Simulation summary

| compound | space group | theory | remark | DOS near E$_F$ (about ±0.2 eV) [states/eV per atom] |
|---|---|---|---|---|
| ordered NiGe$_{0.25}$Si$_{0.75}$ | Pm | PBE | - | 0.262 |
| BaNaAl$_8$ | Cmmm | PBE | doubtful | 0.261 |